Relaxed structures from a DFT study of interstitial B at the Si core of the 90° Shockley partial in SiC (F-43m)

They can include metastable forms and reference structures, such as a clean host or a free molecule. Learned potentials proposed many of the starting structures, and made any amorphous part.

The defect in the dipole's cell (BC288Si288, charge +3), relaxed in r2SCAN:
577
Lattice="15.0888 -15.1411 0.0158 16.9147 15.1411 -0.0209 0 0 12.3218" pbc="T T T"
C 8.443 -7.885 0.018
C 13.823 -7.883 0.008
Si 15.606 -7.253 0.006
Si 10.24 -7.249 0.007
Si 20.905 -7.246 0.004
C 15.644 -5.363 0.007
C 20.928 -5.379 0.007
Si 22.701 -4.782 0.023
Si 6.602 -4.718 0.013
Si 12.093 -4.72 0.005
Si 17.433 -4.733 0.004
C 22.755 -2.9 0.023
C 27.848 -2.919 0.004
C 6.532 -2.802 0.007
C 12.189 -2.82 0.003
C 17.539 -2.845 0.001
Si 14.041 -2.201 0.003
C 14.29 -0.315 0.002
Si 6.017 0.382 0.042
Si 10.93 0.42 0.037
C 16.273 2.21 -0.002
C 27.269 2.156 0.002
C 11.011 2.285 -0.002
Si 18.082 2.843 -0.006
Si 12.804 2.877 0.005
C 12.847 4.743 0.006
C 18.151 4.733 0
C 23.549 4.68 0.027
Si 25.351 5.322 0.004
Si 9.343 5.393 0.003
Si 14.624 5.369 0.003
Si 19.95 5.351 0.004
C 9.338 7.239 0.003
C 14.63 7.247 0.005
C 19.967 7.253 0.001
Si 11.105 7.854 0.022
Si 16.399 7.883 -0.001
Si 21.756 7.878 0.006
C 11.082 9.713 0.048
C 16.364 9.772 -0.007
C 21.734 9.79 -0.004
Si 12.828 10.354 0.004
Si 18.127 10.404 -0.01
Si 8.351 -2.239 0.077
Si 23.545 2.752 0.063
Si 24.525 -2.323 0.169
C 7.722 -0.34 0.385
C 25.06 -0.5 0.604
C 26.593 -0.495 1.312
C 13.054 -12.937 1.539
Si 14.808 -12.294 1.543
C 14.738 -10.406 1.544
C 20.025 -10.357 1.531
Si 16.5 -9.766 1.544
C 11.13 -7.888 1.55
C 16.491 -7.883 1.544
C 21.774 -7.874 1.542
Si 12.929 -7.257 1.549
Si 18.259 -7.246 1.543
C 18.292 -5.368 1.543
Si 9.377 -4.702 1.545
Si 14.774 -4.732 1.548
Si 20.067 -4.748 1.546
C 20.15 -2.867 1.539
C 9.431 -2.776 1.528
C 14.878 -2.838 1.548
Si 11.339 -2.171 1.54
Si 16.701 -2.205 1.539
C 22.173 -0.382 1.488
C 16.936 -0.32 1.525
Si 3.421 0.349 1.547
Si 13.485 0.33 1.55
Si 18.766 0.311 1.497
Si 30.174 0.311 1.499
C 3.248 2.234 1.525
C 13.631 2.214 1.541
C 18.959 2.199 1.527
Si 26.268 2.722 1.549
Si 15.423 2.849 1.539
Si 20.796 2.802 1.532
Si 4.957 2.928 1.522
C 15.488 4.732 1.542
C 20.845 4.708 1.541
C 26.244 4.663 1.538
C 10.207 4.763 1.545
Si 6.687 5.422 1.52
Si 11.982 5.371 1.55
Si 17.274 5.365 1.539
C 22.667 7.248 1.549
C 17.288 7.256 1.539
Si 13.746 7.869 1.547
Si 19.069 7.885 1.539
C 13.713 9.745 1.547
C 19.04 9.783 1.533
Si 15.462 10.392 1.534
Si 20.816 10.419 1.535
C 15.374 12.279 1.518
Si 17.11 12.926 1.515
C 16.902 14.821 1.498
Si 11.129 -9.809 1.551
Si 23.546 -7.285 1.554
Si 7.543 -7.248 1.561
C 12.965 -5.352 1.551
C 23.543 -5.443 1.56
C 7.552 -5.306 1.551
Si 25.293 -4.835 1.625
C 3.821 -2.821 1.551
Si 21.927 -2.27 1.553
Si 26.967 -2.33 1.552
Si 5.588 -2.146 1.565
C 5.213 -0.258 1.566
C 11.692 -0.295 1.562
C 8.41 2.327 1.561
Si 10.186 2.909 1.557
Si 22.653 5.32 1.566
C 11.983 7.232 1.558
C 25.265 -2.995 1.714
C 24.385 2.105 1.654
Si 23.922 0.231 1.867
Si 8.217 0.528 1.877
C 29.285 -0.338 3.002
Si 21.343 0.268 3.017
Si 27.402 0.263 2.957
C 15.709 -12.926 3.082
Si 17.446 -12.275 3.084
C 12.05 -10.424 3.087
C 17.39 -10.397 3.084
Si 13.83 -9.783 3.085
Si 19.138 -9.745 3.083
C 8.443 -7.891 3.097
C 13.823 -7.887 3.087
C 19.129 -7.882 3.084
Si 10.239 -7.25 3.094
Si 15.606 -7.255 3.085
Si 20.891 -7.259 3.083
C 15.645 -5.366 3.086
C 20.903 -5.409 3.086
C 10.264 -5.323 3.095
Si 22.67 -4.839 3.092
Si 6.651 -4.656 3.093
Si 12.086 -4.715 3.095
Si 17.433 -4.734 3.084
C 22.678 -3.017 3.088
C 27.851 -2.904 3.099
C 12.167 -2.809 3.103
C 17.535 -2.848 3.08
C 6.652 -2.662 3.087
Si 2.857 -2.202 3.081
Si 8.608 -2.152 3.092
Si 14.031 -2.197 3.092
Si 19.328 -2.221 3.077
C 2.603 -0.307 3.074
C 9.189 -0.322 3.124
C 14.281 -0.312 3.099
C 19.546 -0.335 3.055
Si 0.805 0.325 3.063
Si 16.104 0.323 3.078
Si 10.914 0.353 3.113
Si 5.974 0.535 3.095
C 11.017 2.231 3.082
C 16.279 2.21 3.075
C 21.658 2.156 3.095
C 27.245 2.161 3.061
C 5.806 2.377 3.072
Si 18.088 2.84 3.071
Si 29.03 2.817 3.056
Si 12.798 2.859 3.084
Si 7.543 3.022 3.071
C 12.843 4.732 3.087
C 18.156 4.733 3.076
C 23.545 4.677 3.127
C 7.567 4.842 3.069
Si 25.351 5.317 3.086
Si 9.342 5.411 3.08
Si 14.62 5.364 3.083
Si 19.956 5.353 3.081
C 14.627 7.242 3.085
C 9.339 7.255 3.084
C 19.976 7.262 3.078
Si 11.109 7.851 3.103
Si 16.396 7.88 3.079
Si 21.77 7.895 3.084
C 11.092 9.699 3.129
C 16.36 9.768 3.074
C 21.764 9.827 3.073
Si 12.828 10.358 3.092
Si 18.121 10.401 3.07
C 18.025 12.293 3.058
Si 14.466 12.915 3.05
Si 23.533 2.752 3.184
Si 24.359 -2.346 3.266
C 23.846 -0.514 3.729
C 22.308 -0.501 4.403
Si 8.209 0.525 4.4
C 26.738 -0.381 4.544
C 13.036 -12.939 4.618
Si 14.799 -12.298 4.621
C 14.732 -10.409 4.627
C 20.022 -10.35 4.634
Si 11.149 -9.789 4.631
Si 16.495 -9.768 4.625
C 11.142 -7.881 4.631
C 16.487 -7.886 4.627
C 21.772 -7.858 4.628
Si 12.936 -7.255 4.629
Si 23.546 -7.271 4.639
Si 7.543 -7.248 4.637
Si 18.255 -7.249 4.625
C 12.973 -5.355 4.629
C 18.288 -5.374 4.626
C 23.545 -5.423 4.645
C 7.551 -5.308 4.633
Si 20.061 -4.76 4.624
Si 9.37 -4.693 4.646
Si 14.778 -4.733 4.627
C 20.137 -2.89 4.62
C 3.815 -2.824 4.614
C 14.885 -2.842 4.626
Si 21.909 -2.326 4.61
Si 26.962 -2.272 4.629
Si 5.582 -2.154 4.609
Si 16.702 -2.205 4.621
C 5.214 -0.265 4.607
C 16.931 -0.319 4.617
Si 3.421 0.349 4.603
Si 18.744 0.315 4.601
Si 30.145 0.309 4.564
C 3.246 2.236 4.611
C 13.641 2.22 4.624
C 18.946 2.204 4.615
C 8.423 2.338 4.58
Si 15.431 2.849 4.617
Si 20.776 2.816 4.619
Si 26.339 2.802 4.635
Si 4.954 2.933 4.617
Si 10.203 2.921 4.608
C 15.493 4.734 4.621
C 20.838 4.718 4.625
C 26.28 4.706 4.621
C 10.211 4.773 4.614
Si 22.646 5.332 4.647
Si 6.682 5.439 4.609
Si 11.988 5.378 4.628
Si 17.277 5.365 4.618
C 11.986 7.237 4.639
C 17.29 7.255 4.618
C 22.664 7.254 4.629
Si 13.749 7.869 4.627
Si 19.07 7.883 4.618
C 13.717 9.741 4.626
C 19.039 9.781 4.609
Si 15.462 10.394 4.613
Si 20.815 10.416 4.61
C 15.37 12.284 4.598
Si 17.105 12.928 4.594
C 16.883 14.822 4.573
Si 25.303 -4.822 4.683
C 25.281 -2.973 4.738
C 9.412 -2.762 4.666
Si 11.315 -2.164 4.664
C 11.625 -0.276 4.699
Si 13.464 0.338 4.652
C 24.558 2.139 4.739
Si 24.99 0.258 4.951
C 7.767 -0.296 5.973
Si 21.517 0.259 6.046
Si 8.318 -2.167 6.117
C 19.636 -0.338 6.099
C 29.364 -0.341 6.122
Si 0.802 0.325 6.142
Si 27.567 0.262 6.079
Si 6.021 0.381 6.131
C 21.69 2.157 6.136
C 5.867 2.266 6.135
Si 7.57 2.977 6.115
C 7.57 4.814 6.134
Si 18.126 10.404 6.149
C 18.033 12.298 6.137
Si 14.471 12.907 6.139
C 15.707 -12.926 6.163
Si 17.443 -12.275 6.159
C 12.054 -10.417 6.173
C 17.391 -10.394 6.167
Si 13.832 -9.78 6.17
Si 19.136 -9.731 6.164
C 8.443 -7.888 6.177
C 13.824 -7.885 6.17
C 19.136 -7.865 6.169
Si 10.242 -7.255 6.173
Si 15.607 -7.254 6.168
Si 20.901 -7.236 6.167
C 15.646 -5.365 6.168
C 20.926 -5.372 6.17
C 10.274 -5.338 6.17
Si 22.701 -4.779 6.184
Si 6.598 -4.716 6.167
Si 12.094 -4.727 6.171
Si 17.435 -4.733 6.166
C 22.755 -2.898 6.184
C 27.848 -2.917 6.166
C 6.523 -2.812 6.157
C 12.195 -2.828 6.174
C 17.541 -2.845 6.161
Si 2.872 -2.207 6.157
Si 14.042 -2.204 6.169
Si 19.341 -2.219 6.153
C 2.631 -0.312 6.152
C 14.297 -0.318 6.171
Si 16.105 0.324 6.156
C 16.278 2.211 6.16
C 27.269 2.156 6.164
C 11.075 2.349 6.155
Si 18.085 2.843 6.155
Si 23.545 2.752 6.224
Si 29.04 2.827 6.152
Si 12.836 2.906 6.159
C 18.153 4.732 6.16
C 23.549 4.679 6.188
C 12.866 4.766 6.167
Si 25.351 5.321 6.164
Si 9.342 5.407 6.15
Si 14.634 5.381 6.163
Si 19.951 5.35 6.164
C 9.339 7.251 6.16
C 14.636 7.256 6.166
C 19.966 7.251 6.161
Si 11.107 7.861 6.18
Si 16.402 7.887 6.159
Si 21.754 7.876 6.165
C 11.083 9.718 6.208
C 16.364 9.774 6.154
C 21.73 9.785 6.153
Si 12.829 10.357 6.165
Si 24.526 -2.322 6.33
Si 10.925 0.507 6.264
C 25.06 -0.5 6.765
Si 8.787 0.548 7.24
C 26.592 -0.494 7.474
C 9.397 -2.729 7.644
C 22.173 -0.381 7.649
C 8.456 2.346 7.614
Si 4.972 2.917 7.649
C 13.054 -12.937 7.704
Si 14.809 -12.294 7.705
C 14.738 -10.407 7.709
C 20.031 -10.368 7.697
Si 11.129 -9.809 7.715
Si 16.499 -9.766 7.707
C 11.13 -7.888 7.716
C 16.491 -7.883 7.708
C 21.772 -7.87 7.703
Si 12.93 -7.26 7.712
Si 23.545 -7.281 7.712
Si 7.544 -7.248 7.717
Si 18.259 -7.245 7.708
C 12.969 -5.358 7.713
C 18.293 -5.367 7.707
C 23.543 -5.441 7.721
C 7.55 -5.309 7.705
Si 9.365 -4.677 7.682
Si 14.777 -4.735 7.709
Si 20.067 -4.747 7.71
C 20.151 -2.866 7.702
C 3.819 -2.826 7.705
C 14.886 -2.842 7.708
Si 21.927 -2.27 7.714
Si 26.967 -2.329 7.713
Si 5.593 -2.191 7.704
Si 11.33 -2.172 7.695
Si 16.707 -2.205 7.7
C 5.306 -0.29 7.7
C 11.718 -0.298 7.737
C 16.95 -0.32 7.683
Si 13.514 0.335 7.718
Si 18.773 0.311 7.657
Si 30.174 0.312 7.665
Si 3.428 0.352 7.685
C 3.26 2.232 7.684
C 13.643 2.221 7.704
C 18.962 2.199 7.689
Si 26.268 2.723 7.711
Si 20.798 2.802 7.693
Si 15.434 2.853 7.701
Si 10.209 2.976 7.672
C 15.494 4.737 7.703
C 20.846 4.708 7.702
C 26.244 4.663 7.699
C 10.22 4.809 7.7
Si 22.654 5.321 7.726
Si 6.688 5.428 7.67
Si 11.996 5.394 7.704
Si 17.278 5.367 7.7
C 11.99 7.249 7.718
C 22.666 7.247 7.708
C 17.29 7.258 7.7
Si 13.752 7.878 7.707
Si 19.07 7.884 7.699
C 13.716 9.751 7.708
C 19.039 9.782 7.693
Si 15.465 10.396 7.694
Si 20.814 10.412 7.69
C 15.377 12.281 7.681
Si 17.112 12.928 7.677
C 16.904 14.821 7.667
Si 25.293 -4.833 7.786
C 24.385 2.106 7.816
C 25.265 -2.993 7.875
Si 23.922 0.231 8.028
C 8.817 -0.259 8.921
Si 27.4 0.263 9.119
Si 7.583 2.985 9.144
C 15.719 -12.926 9.244
Si 17.456 -12.274 9.243
C 12.05 -10.424 9.25
C 17.395 -10.4 9.246
Si 13.83 -9.783 9.247
Si 19.144 -9.753 9.243
C 13.823 -7.888 9.25
C 19.133 -7.888 9.247
Si 15.606 -7.256 9.248
Si 20.894 -7.266 9.247
C 15.646 -5.367 9.248
C 20.904 -5.414 9.25
C 10.254 -5.292 9.247
Si 6.644 -4.676 9.244
Si 12.087 -4.714 9.25
Si 17.433 -4.733 9.246
C 17.537 -2.847 9.243
C 6.63 -2.709 9.232
Si 2.872 -2.21 9.24
Si 14.04 -2.198 9.247
Si 19.33 -2.221 9.239
Si 8.521 -2.131 9.191
C 2.648 -0.309 9.233
C 19.549 -0.334 9.218
C 29.283 -0.338 9.164
Si 0.817 0.327 9.224
Si 16.127 0.323 9.236
Si 21.345 0.269 9.179
Si 10.962 0.409 9.238
Si 5.844 0.505 9.22
C 16.284 2.211 9.239
C 27.244 2.161 9.223
C 5.854 2.311 9.211
C 11.008 2.267 9.225
Si 18.091 2.841 9.234
Si 29.03 2.817 9.218
Si 12.813 2.875 9.238
C 12.846 4.743 9.245
C 18.157 4.734 9.239
C 7.571 4.814 9.202
Si 25.351 5.32 9.247
Si 9.343 5.417 9.233
Si 14.626 5.37 9.242
Si 19.957 5.353 9.242
C 14.63 7.246 9.245
C 9.336 7.258 9.245
C 19.975 7.26 9.239
Si 16.399 7.883 9.24
Si 21.768 7.89 9.244
C 16.363 9.771 9.235
C 21.759 9.818 9.233
Si 18.125 10.402 9.231
C 18.034 12.297 9.22
Si 14.467 12.915 9.212
C 8.442 -7.887 9.258
Si 10.234 -7.239 9.253
Si 22.671 -4.841 9.255
C 22.677 -3.019 9.251
C 27.851 -2.903 9.261
C 12.169 -2.815 9.25
C 14.319 -0.313 9.251
C 21.659 2.156 9.256
Si 23.534 2.753 9.345
C 23.546 4.679 9.288
Si 11.11 7.854 9.263
C 11.092 9.701 9.29
Si 12.829 10.36 9.254
Si 24.359 -2.347 9.428
C 23.846 -0.514 9.891
Si 8.567 0.653 10.405
C 22.307 -0.502 10.565
C 26.736 -0.382 10.704
Si 30.147 0.309 10.722
C 8.413 2.403 10.705
C 16.89 14.821 10.729
C 13.039 -12.94 10.778
Si 14.802 -12.297 10.781
C 14.734 -10.409 10.787
C 20.038 -10.373 10.786
Si 11.147 -9.786 10.79
Si 16.497 -9.769 10.786
C 11.139 -7.873 10.788
C 16.488 -7.887 10.787
C 21.779 -7.882 10.789
Si 12.935 -7.252 10.788
Si 18.256 -7.25 10.785
Si 23.548 -7.278 10.804
Si 7.544 -7.247 10.799
C 12.971 -5.352 10.787
C 18.288 -5.375 10.786
C 23.545 -5.429 10.808
C 7.55 -5.301 10.794
Si 20.061 -4.762 10.786
Si 25.302 -4.824 10.845
Si 9.36 -4.67 10.799
Si 14.778 -4.733 10.787
C 20.137 -2.891 10.783
C 3.831 -2.821 10.779
C 14.885 -2.841 10.786
C 9.385 -2.667 10.808
Si 21.909 -2.327 10.772
Si 26.961 -2.273 10.79
Si 5.611 -2.192 10.765
Si 11.327 -2.159 10.798
Si 16.704 -2.204 10.783
C 5.351 -0.289 10.768
C 11.663 -0.283 10.79
C 16.938 -0.319 10.781
Si 13.494 0.337 10.781
Si 18.748 0.316 10.764
Si 3.431 0.361 10.773
C 3.27 2.234 10.768
C 13.629 2.219 10.782
C 18.948 2.205 10.778
Si 20.777 2.817 10.781
Si 26.339 2.803 10.796
Si 4.986 2.914 10.789
Si 15.429 2.851 10.779
Si 10.214 2.951 10.772
C 15.49 4.734 10.782
C 20.839 4.719 10.787
C 26.279 4.709 10.782
C 10.213 4.787 10.776
Si 22.647 5.333 10.809
Si 6.7 5.408 10.766
Si 11.991 5.383 10.789
Si 17.276 5.365 10.78
C 11.987 7.238 10.8
C 17.289 7.256 10.78
C 22.665 7.257 10.79
Si 13.75 7.87 10.788
Si 19.071 7.883 10.779
C 13.718 9.741 10.787
C 19.042 9.783 10.772
Si 15.463 10.395 10.774
Si 20.819 10.413 10.772
C 15.374 12.284 10.758
Si 17.11 12.928 10.756
C 25.28 -2.975 10.9
C 24.558 2.14 10.9
Si 24.99 0.257 11.113
B 9.043 -0.052 12.074
Si 21.517 0.259 12.208
Si 27.567 0.261 12.238
C 15.712 -12.926 12.318
Si 17.45 -12.275 12.327
C 12.054 -10.416 12.331
C 17.395 -10.396 12.323
Si 13.833 -9.778 12.329
Si 19.142 -9.736 12.322
C 19.138 -7.87 12.322
C 10.269 -5.322 12.324
Si 2.88 -2.207 12.322
Si 19.34 -2.219 12.314
C 2.644 -0.311 12.306
C 19.635 -0.338 12.263
C 29.364 -0.342 12.279
Si 0.806 0.326 12.296
Si 16.101 0.323 12.315
C 21.69 2.157 12.298
C 5.868 2.257 12.316
Si 29.041 2.828 12.311
Si 7.574 2.937 12.314
C 7.578 4.781 12.31
C 18.038 12.299 12.299
Si 14.471 12.905 12.299
